Na4AgAu intermetallic (I422), spin-orbit: if heavy by Ziman's formula (on r2SCAN's electron-phonon coupling, with PBEsol's spin-orbit correction) → d ln ρe-ph/dT at T = 300 K (r2SCAN, SOC-corrected where applicable) 0.345 % per K